## hexagonal Ti3Sn, (10-10) facet, film 10.1 angstroms in thickness
r²SCAN results
work function: 4.34 eV

## RbK2TeH in P4/mmm, Br substituting for Te, 1 in 8
revPBE0 results
calculated widest gap near the Fermi level: 2.375 eV
calculated gap between filled and empty levels: 1.451 eV
net spin moment of the cell: 1 μB
largest spin moment on one atom: 0.012 μB

## BaCu2Sb2Se6 in #2, (010) facet, film 13.6 angstroms in thickness
HSE results
mean distance to the nearest neighbour: 2.510 Å
distance between the film's outermost nuclei: 11.89 Å
shortest distance between two atoms: 2.382 Å

## 1T-PtSe2 in #164, Te_{Pt} defect, 1-in-9 replacement
rev-vdW-DF2 results
substitution energy: 1.48 eV

## Y2ScIn2 in #127, (100) facet, film 11.7 angstroms in thickness
r²SCAN results
mean distance to the nearest neighbour: 3.030 Å
distance between the film's outermost nuclei: 10.23 Å
shortest distance between two atoms: 2.868 Å

## wurtzite HgSe in #186
r²SCAN results
density: 7.808 g/cm³
mean distance to the nearest neighbour: 2.681 Å
mean distance from Hg to its 4 nearest neighbours: 2.683 Å
expt.: HgSe (tiemannite, F-43m): density = 8.19 g/cm³

## InAlGaP2As in #5
DFT-LDA results
remark: doubtful: it includes the strain energy of another functional's geometry
formation energy: -0.37 eV per atom

## MgCdZn2S4 in #121, Cl_{S} defect, 1-in-20 replacement
DFT-LDA results
remark: doubtful: it includes the strain energy of another functional's geometry
substitution energy: 1.19 eV

## Ga2AlN2As in #44, (100) facet, film 3.4 angstroms in thickness
r²SCAN results
surface energy: 0.70 J/m²

## Na2YBiTe4 in #10, Pb_{Bi} defect, 1-in-4 replacement
DFT-LDA results
remark: doubtful: it includes the strain energy of another functional's geometry
substitution energy: 0.47 eV

## ZrMoSi in #62
r²SCAN results
volume: 16.9 Å³ per atom

## α-PbO2-type GeO2, Pt_{Ge} defect, 1-in-16 replacement
HSE results
lattice constant a: 4.312 Å
lattice constant b: 5.335 Å
lattice constant c: 4.792 Å
mean distance from the doped site to its 6 nearest neighbours: 1.971 Å
change in volume per atom: 1.098 %

## Sc4CoZnGa2 in #166
HSE results
density of states within about 0.4 eV of the Fermi level: 0.356 states/eV per atom
spin polarisation near the Fermi level: 0.03 %
largest spin moment on one atom: 1.878 μB

## Ba2TiNbO6 in #123
LAK results
density of states within about 0.4 eV of the Fermi level: 0.214 states/eV per atom

## LiCl2 in #2, Mg_{Li} defect, 1-in-8 replacement
GGA-PBEsol results
mean distance from the doped site to its 5 nearest neighbours: 2.614 Å
change in volume per atom: 2.366 %

## AgSnBi in #166, (11-20) facet, film 6.7 angstroms in thickness
HSE results
remark: doubtful: it includes the strain energy of another functional's geometry
surface energy: 0.45 J/m²